rev-vdW-DF2 predicts that VSeS (Pm) (no spin) has a volume of 18.0 Å³/atom.